EAM (force field) predicts that the intermetallic WFe2Al(110) surface (space group P4/mmm) (16.1 Å thick film) has a surface energy σ of 2.02 J m-2.

DFT (r2SCAN) predicts that a neutral Ru vacancy in SrLaRu2Ge2 (space group P4mm) (24-atom cell) has a DOS within ~0.4 eV of E_F of 0.640 states/eV per atom.